Calculated properties

I5In2Tl3 [C2/m], (100) face, film thickness 14.0 Å | HISS (remark: doubtful: the cells may differ in a second way, such as a distortion that only some of them made, so their differences needn't come from the stated change) | electron affinity (EA): 3.14 eV
HfNiSi2Ti [Pmc2_1] | DFT-PBEsol | longitudinal sound speed in the polycrystalline material: 6.267 km s⁻¹ | S-wave velocity of the polycrystalline material: 3.620 km s⁻¹ | Debye temperature from elastic constants: 491.2 K
Ag12GaSn3 [P4/mmm], neutral Ag_Sn center (site 1 of 2), 32-atom cell, chemical potentials of the pure elements | DFT-PBEsol (remark: doubtful) | ΔE_f: 0.18 eV
Au2IrMg3 [P4/mmm], (110) face, film thickness 4.4 Å | MS0 | work function Φ: 3.70 eV
Rh2Au3Zn4 [P-3m1], neutral Rh-on-Au antisite (next to 6 Rh and 8 Zn), 36-atom cell | DFT-HSE06 | average DOS within approximately ±0.4 eV of the Fermi level: 0.206 states/eV per atom
BiIn2Ni8 [P4/mmm], Pt_Ni center (site 2 of 3), 1 of 32 replaced | DFT-PBEsol | substitution energy: -0.35 eV
Al3MgRu2, (110)-oriented film, ~9 Å thick, indexed on the ordered crystal's axes, outermost Al replaced by Ga | rMS-RPBEl | work function Φ: 4.19 eV
Al3As2In3P4 [P3m1], neutral V_P center (site 3 of 4), cell size N_atoms = 36 | r2SCAN+D3(BJ) | largest local magnetic moment (spin contribution): 0.100 μ_B